formula  symmetry  theory  result
NaPtO6I  P312  HSE06  calculated smallest direct gap 3.729 eV
Sr2Ir  Fm-3m  PBEsol  heat of formation -0.02 eV/atom